Simulation summary

crystal  symmetry  functional  bulk modulus K [GPa]
MnSr2O2Cl2  I4/mmm, #139  DFT (PBEsol)  55
Sn7STe6  R-3m, #166  DFT (PBEsol)  48
Zn2CaSrCl8  I-4, #82  optB88-vdW  40
W2SeSTe2  P1, #1  PET-OMAD-S+D3(BJ) (machine-learned potential)  68
LaSi2NbO8  I-4  PET-OMat-S+D3(BJ) (machine-learned potential)  195
ZnNaCsS2  I-4m2, #119  LDA+U  33
Ga2CdSe3Te  P1, #1  PET-OMat-S (machine-learned potential)  30
TiWCN  Amm2  DFT (PBEsol)  322
ordered Mg0.5Zn0.5Zr  P4/mmm, #123  hybrid DFT (HSE06)  85
Ag2CaSe2  P-3m1, #164  MACE-MPA-0 (machine-learned potential)  50
ZnLiH3  R-3c, #167  DFT (PBEsol)  28
Sc3Sb2S  Immm  PET-OMAD-S (machine-learned potential)  79
AgPt2Hf  I4/mmm, #139  PET-OMat-S (machine-learned potential)  188
HfCdCu2Se2Te2  Fmm2, #42  MACE-MPA-0 (machine-learned potential)  42
YNi2Ge  R-3m  hybrid DFT (HSE06)  109
PtMn3C  P-4m2, #115  DFT (PBEsol)  184
La2Cu4ZnHg3  C222  DFT (PBEsol)  86
Ag2AuPd5  P2/m, #10  PET-OMat-S (machine-learned potential)  141
ZnHf4InC2  P-6m2  DFT (PBEsol)  136
HfLaN2  R-3m, #166  PET-OMAD-S (machine-learned potential)  176
WMoTi4C4  Pm, #6  SevenNet-l3i5 (machine-learned potential)  217
Sc2Y5LaO12  P1, #1  MACE-MPA-0 (machine-learned potential)  136
V3Te2  I4/mmm, #139  DFT (LDA)  63
Ag2CuSr3As3  R32, #155  hybrid DFT (HSE06)  55